Simulation summary

## magnesium boron nitride (No. 123), [001] axis strained uniaxially by +1%
HSE12s results
theoretical bandgap: 1.48 eV

## YCrFeCoC (No. 47), biaxial ε_∥ = -4.5%, (001) plane
GGA-PBEsol results
cell volume per atom: 11.2 Å³/atom

## CaLiGa3 (No. 119), [100] axis strained uniaxially by -1.5%
DFT-LDA results
cell volume per atom: 18.1 Å³/atom

## TaCu (No. 221)
optB88-vdW results
density of states N(E) averaged over approximately E_F ± 0.2 eV: 0.520 states/eV per atom

## C50H56F4N4O2 (No. 2)
rVV10 results
remark: without LO-TO splitting
highest-frequency Γ mode without LO–TO splitting: 3152 cm^-1

## MoFeGa (I4mm)
HSEsol results
remark: doubtful
cell volume per atom: 12.5 Å³/atom

## FeIrCuZn (F-43m)
PBEsol+SOC results
max. atomic spin moment m_s: 2.727 Bohr magnetons
maximum absolute m_orb over all atomic sites: 0.080 Bohr magnetons

## Mg7MnO8 (No. 123)
HSE06 hybrid DFT results
magnetic moment per atom: 0.31 μ_B/atom

## TiZrPtS6 (P3m1), at 3 GPa
TM results
density of states N(E) averaged over approximately E_F ± 0.2 eV: 0.121 states/eV per atom

## manganese aluminum boride MAB phase (No. 65), magnetic configuration: parallel
DFT-LDA results
magnetic moment per atom: 0.00 μ_B/atom

## C18H14N2O2Te2 (No. 14)
DFT-LDA results
electron effective mass: 3.99 m₀

## C6Br4O6Ru2 (C2/m), +3.6% shear strain between [100] and [010]
DFT-LDA results
theoretical bandgap: 2.12 eV

## TaW3Se8 (No. 187), biaxial ε_∥ = +0.8%, (0001) plane
GFN1-xTB (tight binding) results
density of states N(E) averaged over approximately E_F ± 0.4 eV: 0.310 states/eV per atom
E(ε) − E(0): 1.279 meV per atom
average of the two in-plane principal stresses (tension taken as positive): 1.459 GPa

## CsNiO2 (No. 63), collinear AFM, moments changing sign from one (110) plane to the next
HSE06 hybrid DFT results
magnetic moment per atom: 0.00 μ_B/atom

## MgAu2F8 (No. 97)
AK13 results
onset energy of strong light absorption (abs. coeff. 10/μm): 4.622 eV
589 nm reflectivity: 7.378 %
real part of the complex refractive index at 589 nm: 1.746
optical constant k at λ = 589 nm: 0.000
real part of the complex refractive index at 193 nm: 1.052
optical constant k at λ = 193 nm: 1.324

## C22H18N2O2S4 (P21/c)
PBEsol+D3(BJ) results
theoretical bandgap: 1.29 eV

## ZrCrIr6 (No. 123)
MACE-MPA-0 (machine-learned potential) results
cell volume per atom: 15.0 Å³/atom

## Hf2TiGeO8 (Cmmm)
r2SCAN+rVV10 results
electron effective mass: 1.11 m₀

## LiCd3Ta2Pd18 (I4mm)
r2SCAN meta-GGA results
theoretical bandgap: 0.00 eV

## Lu2SeO5 (No. 39), constrained to the Bi2SeO5 lattice
rVV10 results
remark: doubtful
hole effective mass m_h* harmonically averaged over directions: 6.860 m₀

## Fe3In2Si4 (Cmcm)
GGA-PBEsol results
Debye characteristic temperature from elastic data: 465.8 K

## CdPb4Se3Te2 (No. 8)
BEEF-vdW results
cell volume per atom: 31.7 Å³/atom

## C28H32HgO9 (No. 5)
HSE06+D3 results
theoretical bandgap: 3.17 eV

## Ga4AlAs3Sb2 (No. 44), +1.5% equibiaxial strain in (100), other strain components zero
r2SCAN meta-GGA results
theoretical bandgap: 0.36 eV